Simulation summary

* YPb3 (Pm-3m): r2SCAN, with independent particles imaginary refractive index k of the film at 365 nm 3.17, film n at 365 nm 1.58
* BaLaFeO4 (I4mm): HSE06 site magnetic moment (max.) 3.90 μ_B, saturation magnetisation μ_0M_s 0.00 T, energy of the lowest non-ferromagnetic order relative to the ferromagnetic state -184 meV per magnetic atom
* VAs (Cmcm): r²SCAN density ρ 6.37 g/cm³, decomposition energy ΔE_d (compound minus competing phases) -88 meV/atom, DOS at E_F 0.29 per eV per atom [expt.: VAs (Pnma): density 6.28 g/cm³]
* ZnGeAsP (I212121): Boltzmann equation in r2SCAN fractional contribution of intermode tunnelling to κ_ph at T = 300 K from the phonon Boltzmann equation in r2SCAN 0.43 %, ratio of maximum to minimum directional lattice thermal conductivity at 300 K from the Boltzmann transport equation with the r2SCAN functional 1.05, κ_lat along the lowest-conductivity axis (T = 300 K, BTE, r²SCAN) 22.05 W/(m·K), mean phonon Γ/ω at 300 K (r2SCAN BTE) 0.74 %, orientation-averaged phonon thermal conductivity at 300 K from r²SCAN Boltzmann transport calculations 22.42 W/(m·K), direction-averaged κ_L (r2SCAN, 300 K, 20 nm grains) 3.47 W/(m·K)
* Th4Ge3S (I4/mmm): r2SCAN+rVV10 magnetization M 0.0 Bohr magnetons per atom
* Mg2TeSe (R3m): Boltzmann equation in r2SCAN+rVV10 fractional contribution of intermode tunnelling to κ_ph at T = 300 K from the phonon Boltzmann equation in r2SCAN 0.51 %, ratio of maximum to minimum directional lattice thermal conductivity at 300 K from the Boltzmann transport equation with the r2SCAN functional 1.25, κ_lat along the lowest-conductivity axis (T = 300 K, BTE, r²SCAN) 10.34 W/(m·K), mean phonon Γ/ω at 300 K (r2SCAN BTE) 0.85 %, r²SCAN+rVV10 κ_l,avg at T = 300 K 12.1 W/(m·K)
* PbTe2 (I4/mcm): r2SCAN+rVV10 width of the hyperbolic energy window 0.00 eV, C* 7, color coordinate L* 77, CIELAB red–green component 1, CIELAB b* -7, solar absorptivity of a planar surface 52 %
* TiGe2O6 (C2/c): r2SCAN, harmonic frequency of the lowest-lying optic mode at the Brillouin-zone centre (r²SCAN, imaginary taken as negative) 63 1/cm, highest q = 0 phonon frequency from the analytic part of the r2SCAN dynamical matrix 981 1/cm, min. cell-doubling phonon freq. (r2SCAN, imaginary as negative) 25 1/cm, frequency of the most unstable phonon mode from r2SCAN (negative, or 0 if all modes are stable) 0 1/cm, ω_max (r2SCAN) 995 1/cm, first moment of the normalized r2SCAN phonon density of states 422 1/cm
* barium tetragermanate (P321): Boltzmann equation in r2SCAN fractional contribution of intermode tunnelling to κ_ph at T = 300 K from the phonon Boltzmann equation in r2SCAN 15.32 %, mean phonon Γ/ω at 300 K (r2SCAN BTE) 1.36 %
* Na3MoO4 (Pmn21): Boltzmann equation in r2SCAN+U (remark: without scattering by spins) κ_lat anisotropy ratio (max/min) at 300 K from BTE calculations using r2SCAN with a Hubbard U correction 1.45, r2SCAN+U BTE phonon thermal conductivity κ_ph in the direction of poorest heat conduction at 300 K 2.64 W/(m·K), average lattice thermal conductivity at 300 K (r2SCAN+U) 3.40 W/(m·K)
* LaMoO3 (Pnma), temperature: 300: r2SCAN+U (remark: without scattering by spins) maximum directional κ_L at 300 K from the r2SCAN+U phonon Boltzmann transport equation 5.39 W/(m·K), average κ_L at 300 K without isotope scattering (r2SCAN+U, phonon BTE) 5.28 W/(m·K), r2SCAN+U phonon thermal conductivity in the a direction at 300 K from Boltzmann transport theory 5.27 W/(m·K), r2SCAN+U phonon thermal conductivity in the b direction at 300 K from the Boltzmann transport equation 5.01 W/(m·K), lattice thermal conductivity along the c axis at 300 K (BTE, r2SCAN+U) 5.39 W/(m·K)
* Tl2CeCu2S4 (C2/m): r2SCANh cell volume per atom 23 Å³/atom
* diindium tritelluride (Cc): r2SCAN+rVV10 calculated energy band gap 1.0 eV [expt.: In2Te3 (sphalerite, high-temperature, F-43m): band gap 1.0 eV (298 K, approximate)]
* η2-CuAl: r²SCAN compression modulus 127 GPa
* HgGa4Sb4Te (R3m): r2SCAN+rVV10 E_form -0.2 eV atom⁻¹
* LiBa3N (C2/m): r²SCAN E_form -0.4 eV atom⁻¹